| Formula | Case | Functional | Remark | Thermodynamic threshold energy at 0 K [eV] |
|---|---|---|---|---|
| gas-phase dissociative electron attachment e⁻ + Et2S2 → CH3CH2SSCH2CH2 + H⁻ | parent molecule: diethyl disulfide | r2SCAN-D4//ωB97X-D3(BJ) | not checked against measurements | 3.34 |